formula	symmetry	system	method	density of states within about 0.4 eV of the Fermi level [states/eV per atom]
Ga2In2B2AsSb5	Pmm2	at 4.5 GPa	LDA	0.057
NbVB2	P21/m	P21/m order with 40% unlike pairs	MS-PBEl	0.287